Computed values

CaY3ZnInSe8 (space group R3m), (01-15) surface / r2SCAN+rVV10 / surface energy σ: 0.60 J/m2